Computed values

ZnAl2Se4 in #82, vacant Se site (Va_Se), at the allowed chemical potentials that minimize its formation energy; r2SCAN with HSE06 band edges; formation energy with Fermi level in mid gap 1.80 eV
perovskite-type CeRh3B, (111)-oriented surface, top layer half a plane of B, then CeRh3; r2SCAN; tensile surface stress averaged over directions 2.1 N/m
SrMnSbF in #129, (100)-oriented surface, top layer SrMnSbF, then SrMnSbF; r2SCAN; moment within spheres of topmost atoms (Mn) 4.17 μB
SrSi7N10 in Pc, interstitial N; HSE06; transition level above valence band (-1/-3) 3.62 eV; transition level below conduction band (-1/-3) 1.71 eV
AgGaSiSe4 in #82, vacant Ga site (Va_Ga); r2SCAN+rVV10 with HSE06 band edges (remark: further charges may be stable); zero phonon line (electron capture at charge -2) 1.07 eV; relaxation energy (electron capture at charge -2) 0.54 eV; mean phonon energy (electron capture at charge -2) 29 meV; classical barrier to nonradiative capture (electron capture at charge -2) 0.13 eV; emission peak if radiative (electron capture at charge -2) 0.53 eV; emission width at 300 K (electron capture at charge -2) 0.41 eV
AgMn(PO4)2 in #12, (10-1)-oriented surface, top layer O, then O and 2 O, from the bulk band edges; HSE06; ionization potential 9.00 eV
CO2 in #136, (001)-oriented surface, top layer CO2, then CO2; r2SCAN+rVV10; outer atoms move out from slab middle (C) 0.02 Å; outer atoms move out from slab middle (O) 0.03 Å
DyB2C2 in #127, (101)-oriented surface, top layer half a plane of Dy, then BC; r2SCAN; outer atoms move out from slab middle (Dy) -0.19 Å